Na2PtCuAl4Ge2(001) surface (I4/mmm) by r²SCAN -> specific surface energy 0.23 J/m2
Ba23HgSb8(BO3)8(010) surface (Cm) by r²SCAN (remark: perhaps lowered by a distortion) -> specific surface energy 0.63 J/m2
Co3Ir2Ga4Al2(01-14) surface (P-3m1), no spin by PBEsol -> specific surface energy 1.69 J/m2
Mg4As2Se (Fd-3m), (110) surface by r²SCAN (remark: may be polar) -> specific surface energy 0.79 J/m2
Hf3Ni2Si3 (Cmcm), (001) surface, no spin by r²SCAN -> specific surface energy 2.27 J/m2
LiSiBO4(112) surface (I-4) by r²SCAN -> specific surface energy 1.28 J/m2
TiTe3(10-2) surface (P21/m) by r2SCAN+D4 -> specific surface energy 0.21 J/m2
Th2Ni11Zn6(21-31) surface (R-3m), no spin by r²SCAN -> specific surface energy 1.70 J/m2
Ge2Te3 (P-31m), (0001) surface by r2SCAN+rVV10 -> specific surface energy 0.18 J/m2
KInTe2(11-26) surface (R-3m) by r2SCAN+rVV10 -> specific surface energy 0.30 J/m2
cubic SrMoO3 (Pm-3m), (211) surface by r²SCAN -> specific surface energy 1.54 J/m2
AgIn7Ge7O24(SO4) (P1), (10-2) surface by r²SCAN (remark: may be polar) -> specific surface energy 1.06 J/m2